Computed values

Q: What does LAK on r2SCAN geometries give for a Zn atom (bonded to 4 O; 3.91 Å from the defect) at interstitial H (charge -1; as a hydroxyl; nearest metals Ga at 2.3 Å, Ga at 2.5 Å, Ga at 2.5 Å, Zn at 3.0 Å and Zn at 3.5 Å) in amorphous gallium zinc oxide with an atomic Ga:Zn ratio of 1:2 (remark: such values missed their lab check; a learned potential made the glass; metals trap two of the electrons, and in HSE06 such forms are almost never as stable as charge +1)?
A: The ⁶⁷Zn quadrupolar coupling constant C_Q is -13.0 MHz.

Task: estimate the r2SCAN meta-GGA result for a Zn atom (bonded to 4 O; 2.83 Å from the defect) at an O vacancy holding one H (charge +1; as H on metal; the missing O was bonded to 2 In and 1 Zn; nearest metals Zn at 2.0 Å, In at 2.1 Å, In at 2.5 Å, Zn at 2.8 Å and Zn at 3.2 Å) in amorphous In-Zn oxide (In:Zn = 1:5) (remark: such values missed their lab check; a learned potential made the glass).
Answer: ⁶⁷Zn quadrupolar coupling constant C_Q 14.9 MHz and electric field gradient asymmetry parameter 0.67